Brittle cleavage on a (0001) plane containing an interstitial carbon layer in cobalt (Co) (No. 194) (Γ_C = 4.78 nm⁻² (1 per 4 primitive 2D cells), cell charge q = 0, cleaved between atomic planes spaced by 1.98 Å) was studied in PBEsol (remark: not checked against measurements), where its change in work of separation per C solute atom vs. the undoped crystal, without surface relaxation equals 0.50 eV, its critical cleavage stress σ<sub>c</sub> for rigid separation equals 42.6 GPa and its relative change in cohesive strength (peak traction) vs. the pure crystal equals 17.5 %.